Calculated properties

Formula	Symmetry	Case	Theory	Remark	Result	experimental value
hexagonal MoNbN2	P-6m2, #187	(11-20) slab, film 5.8 angstroms in thickness	PBE	doubtful: it includes the strain energy of another functional's geometry	surface energy 2.35 J m⁻²	-
trigonal Ga3PAsSb	P3m1, #156	-	PBE	-	cell parameter a 4.123 Å; c lattice constant 10.11 Å	-
Pt3HfS3Se5	-	nanosheet	PBE	-	calculated band gap 0.46 eV	-
tetragonal Al2GaPAs2	I-4m2, #119	(100) slab, film 6.0 angstroms in thickness	PBE	-	E_vac − E_VBM 5.28 eV	-
orthorhombic TaNb	Cmmm, #65	(100) slab, film 4.9 angstroms in thickness	PBE	-	workfunction 3.66 eV	-
tetragonal GeO2	I41/amd, #141	(001) slab, film 9.1 angstroms in thickness	PBEsol	-	workfunction 6.66 eV	GeO2 (rutile, P42/mnm): work function = 5.5 eV
Ni	-	-	PBE	-	net spin moment 0.67 μB/atom	saturation moment per atom = 0.604 μB (fcc, 0 K)
monoclinic SnZrS4	P2/m, #10	Se substituting for S (next to 2 Sn and 1 Zr), on 1 of 16 sublattice sites	PBE+D3(BJ)	-	cell parameter a 5.787 Å; b-axis length 3.648 Å; c lattice constant 6.423 Å; mean distance between the dopant and its 3 nearest neighbours 2.706 Å; ΔV_atom/V_atom 1.063 %	-
tetragonal GaAlAg2Te4	I-4, #82	-	PBEsol	-	atomic volume 29.9 Å³ per atom	-
HfZrTi6O16	Pmmm	-	TPSS	-	calculated band gap 2.01 eV	-
tetragonal In2CuAu3	P4mm, #99	(110) slab, film 7.5 angstroms in thickness	r2SCAN+D4	doubtful: it includes the strain energy of another functional's geometry	surface energy 0.68 J m⁻²	-
monoclinic Al2B2PN3	Pm, #6	-	SCAN	doubtful: it includes the strain energy of another functional's geometry	enthalpy of formation -0.64 eV/atom	-